{"formula": "GeMe3(NMe2), 100 °C", "xc": "B3LYP-D3(BJ)", "transition-state energy on oxide [eV]": 0.00, "reaction energy on oxide [eV]": -0.65}